First-principles data

[DD-PBE0 on HSE06 geometries] β-Ga2O3 in C2/m, Zn on Ga's site next to Zr on Ga's site, charge +1, spin 1/2, on the Ga site with 4 O at a mean 1.84 Å and the Ga site with 6 O at a mean 2.00 Å, about C1 symmetry, nucleus: Ga with 6 O at 1.92 to 2.06 Å, 2.02 Å from the atom with the most spin: Voronoi spin population of the atom = -0.005 electrons